When vanadium on the molybdenum site in C40 MoSi₂ (doped with 16.7% vanadium) is calculated with revPBE (remark: doubtful), the total spin moment per cell is 0.361 Bohr magnetons and the maximum spin magnetic moment on a single atom is 0.200 Bohr magnetons.
We ran DFT (PBEsol) on a neutral missing germanium atom (v_Ge) in GeSi₂N₄ (Imma) (cell size N_atoms = 28) (remark: doubtful: the moment doesn't fit the electron count, so bands are partly filled on this k-mesh) and found that its total spin moment per cell is 0.810 Bohr magnetons and its maximum spin magnetic moment on a single atom is 0.158 Bohr magnetons.
We ran PBE+U on a neutral V vacancy in NbVO5 (Cc) (28-atom cell) and found that its total spin moment per cell is 1 Bohr magnetons and its maximum spin magnetic moment on a single atom is 0.306 Bohr magnetons.
We ran revPBE on a neutral missing germanium atom (v_Ge) (next to 2 Ge and 2 Si) in ordered Ge₀.₇₅Si₀.₂₅ (P-4m2) (cell size N_atoms = 32) (remark: doubtful) and found that its total spin moment per cell is 0.370 Bohr magnetons and its maximum spin magnetic moment on a single atom is 0.056 Bohr magnetons.
When a neutral missing fluorine atom (v_F) in hieratite (K₂SiF₆) (cell size N_atoms = 36) is calculated with DFT (r2SCAN), the total spin moment per cell is 1 Bohr magnetons and the maximum spin magnetic moment on a single atom is 0.093 Bohr magnetons.
When a neutral missing gallium atom (v_Ga) (site 2 of 4) in ordered GaTe₀.₇₅Se₀.₂₅ (P3m1) (cell size N_atoms = 32) is calculated with vdW-DF (remark: doubtful), the total spin moment per cell is 0.306 Bohr magnetons and the maximum spin magnetic moment on a single atom is 0.064 Bohr magnetons.
We ran DFT (LDA) on a neutral missing antimony atom (v_Sb) (next to 1 Al, 1 Ga and 2 In) in InGaAlSb₃ (Cm) (cell size N_atoms = 36) (remark: doubtful) and found that its total spin moment per cell is 0.060 Bohr magnetons and its maximum spin magnetic moment on a single atom is 0.009 Bohr magnetons.
When nitrogen on the oxygen site (N_O) (site 2 of 4) in ordered Hf₀.₅Zr₀.₅O₂ (P2₁) (doped with 6.25% nitrogen) is calculated with DFT (PBEsol), the total spin moment per cell is 1 Bohr magnetons.
We ran DFT (PBE) on tungsten on the tantalum site (W_Ta) (site 1 of 2) in LaYTa₂O₈ (P2) (substituted fraction x = 1/4) and found that its total spin moment per cell is 1 Bohr magnetons.
We ran r²SCAN+D3(BJ)-ATM on neutral aluminum on the arsenic site (Al_As) in WZ AlAs (cell size N_atoms = 72) (remark: doubtful) and found that its total spin moment per cell is 0.500 Bohr magnetons and its maximum spin magnetic moment on a single atom is 0.059 Bohr magnetons.
When a neutral missing hydrogen atom (v_H) (2-fold site) in BaTiTe₂H₂ (Pmm2) (biaxial ε_∥ = +0.75%, (100) plane in the ordered lattice's basis, cell size 24 atoms) is calculated with DFT (PBE), the total spin moment per cell is 0.998 Bohr magnetons and the maximum spin magnetic moment on a single atom is 0.445 Bohr magnetons.
We ran DFT (PBE) on a neutral aluminum self-interstitial (Alᵢ) in LiAlW₂O₈ (P2) (cell size N_atoms = 24) and found that its total spin moment per cell is 0.999 Bohr magnetons and its maximum spin magnetic moment on a single atom is 0.215 Bohr magnetons.
We ran DFT (PBE) on As substituting for S (site 1 of 5) in a sheet of Hf2Zr3S10 (5% As) (remark: doubtful) and found that its total spin moment per cell is 0.333 Bohr magnetons and its maximum spin magnetic moment on a single atom is 0.079 Bohr magnetons.
We ran PBE+D3(BJ) on N substituting for O (next to 1 Ge and 2 Si) in GeSiO4 (Cmmm) (1 in 16) (remark: doubtful) and found that its total spin moment per cell is 1 Bohr magnetons and its maximum spin magnetic moment on a single atom is 0.918 Bohr magnetons.
We ran DFT (PBEsol) on a neutral missing bromine atom (v_Br) in Mg₂AsBr (R3m) (cell size N_atoms = 28) and found that its total spin moment per cell is 0.992 Bohr magnetons and its maximum spin magnetic moment on a single atom is 0.030 Bohr magnetons.
When carbon on the nitrogen site (C_N) (site 4 of 8) in In₃Ga₄AlN₈ (Pm) (doped with 12.5% carbon) is calculated with hybrid DFT (HSE06) (remark: doubtful), the total spin moment per cell is 0.329 Bohr magnetons and the maximum spin magnetic moment on a single atom is 0.100 Bohr magnetons.
When selenium on the chlorine site (Se_Cl) in α-MgCl₂ (R-3m) (12.5% Se doping, +2% biaxial strain in the (0001) plane) is calculated with DFT (LDA), the total spin moment per cell is 1 Bohr magnetons and the maximum spin magnetic moment on a single atom is 0.529 Bohr magnetons.
When mercury on the gold site (Hg_Au) in RbAu (Pm-3m) (substituted fraction x = 1/16) is calculated with HSE03 (remark: doubtful), the total spin moment per cell is 1 Bohr magnetons.
When a neutral As vacancy (next to 1 As, 2 Os and 1 Ru) in OsRuAs4 (P2/m) (24-atom cell) is calculated with DFT (PBE) (remark: doubtful), the total spin moment per cell is 0.238 Bohr magnetons and the maximum spin magnetic moment on a single atom is 0.030 Bohr magnetons.
When Cd substituting for Ga in Sc2GaN3 (P-3m1) (1 in 4) is calculated with DFT (PBE) (remark: doubtful), the total spin moment per cell is 0.273 Bohr magnetons and the maximum spin magnetic moment on a single atom is 0.027 Bohr magnetons.
When a neutral missing chlorine atom (v_Cl) in Li₃OCl (Pm-3m) (cell size N_atoms = 40) is calculated with DFT (LDA), the total spin moment per cell is 0.963 Bohr magnetons and the maximum spin magnetic moment on a single atom is 0.013 Bohr magnetons.
We ran DFT (r2SCAN) on a neutral missing zirconium atom (v_Zr) in cubic BaZrO₃ (cell size N_atoms = 40) (remark: doubtful: the moment doesn't fit the electron count, so bands are partly filled on this k-mesh) and found that its total spin moment per cell is 3.331 Bohr magnetons and its maximum spin magnetic moment on a single atom is 0.444 Bohr magnetons.
We ran WC on Pb substituting for Sb (6-fold site) in a sheet of Bi2Sb2S3Te3 (1 in 4) (remark: doubtful: the moment doesn't fit the electron count, so bands are partly filled on this k-mesh) and found that its total spin moment per cell is 0.775 Bohr magnetons and its maximum spin magnetic moment on a single atom is 0.128 Bohr magnetons.
We ran DFT (LDA) on a neutral missing zinc atom (v_Zn) in sphalerite (ZnS) (cell size N_atoms = 32) (remark: doubtful: the moment doesn't fit the electron count, so bands are partly filled on this k-mesh) and found that its total spin moment per cell is 0.599 Bohr magnetons and its maximum spin magnetic moment on a single atom is 0.053 Bohr magnetons.
When nitrogen on the oxygen site (N_O) in LiBiO₃ (R-3c) (doped with 8.33% nitrogen) is calculated with RPBE, the total spin moment per cell is 1 Bohr magnetons and the maximum spin magnetic moment on a single atom is 1.006 Bohr magnetons.
When chlorine on the oxygen site (Cl_O) in SrCu₂O₂ (Fddd) (substituted fraction x = 1/12) is calculated with PBE+U (remark: doubtful: the moment doesn't fit the electron count, so bands are partly filled on this k-mesh), the total spin moment per cell is 0.788 Bohr magnetons and the maximum spin magnetic moment on a single atom is 0.144 Bohr magnetons.
When oxygen on the fluorine site (O_F) in CaF₂ (I4/mmm) (12.5% O doping, -2% biaxial strain in the (001) plane) is calculated with DFT (PBEsol), the total spin moment per cell is 1 Bohr magnetons and the maximum spin magnetic moment on a single atom is 0.672 Bohr magnetons.
When a neutral missing nitrogen atom (v_N) (site 6 of 6) in Ga₂AlN₃ (Cm) (cell size N_atoms = 36) is calculated with DFT (r2SCAN), the total spin moment per cell is 1 Bohr magnetons and the maximum spin magnetic moment on a single atom is 0.069 Bohr magnetons.
We ran PBE+D3 on bismuth on the tin site (Bi_Sn) in ordered Sn₀.₂₅Si₀.₇₅C (P3m1) (substituted fraction x = 1/4) (remark: doubtful) and found that its total spin moment per cell is 0.422 Bohr magnetons and its maximum spin magnetic moment on a single atom is 0.066 Bohr magnetons.
We ran DFT (PBEsol) on iron on the manganese site (Fe_Mn) in MnTe (P-3m1) (substituted fraction x = 1/18) (remark: doubtful) and found that its total spin moment per cell is 1.234 Bohr magnetons.
We ran optB86b-vdW on bismuth on the selenium site (Bi_Se) in beta-GaSe (6.25% Bi doping, -0.8% biaxial strain in the (0001) plane) (remark: doubtful: the moment doesn't fit the electron count, so bands are partly filled on this k-mesh) and found that its total spin moment per cell is 0.556 Bohr magnetons and its maximum spin magnetic moment on a single atom is 0.161 Bohr magnetons.
We ran DFT (PBE) on cadmium on the gold site (Cd_Au) in Rb₃AuO₂ (R-3c) (substituted fraction x = 1/4) (remark: doubtful: the moment doesn't fit the electron count, so bands are partly filled on this k-mesh) and found that its total spin moment per cell is 0.585 Bohr magnetons and its maximum spin magnetic moment on a single atom is 0.083 Bohr magnetons.